Computed values

Crystal	Symmetry	Theory	Magnitude of the Cu quadrupole coupling constant [MHz]	Cu NQR frequency ν_NQR (highest line) [MHz]
La2CuTi3O10	I-4m2	r2SCAN+U	89.6	44.8